First-principles data

DD-RSH-CAM predicts that zirconium incorporated on the germanium sublattice in zinc-blende Ge0.5Si0.5 [F-43m] has a nearest-neighbour Zr–Si distance, charge state 0 of 2.52 Å and a magnitude of the Zr displacement from its lattice site for defect charge 0 of 0.97 Å.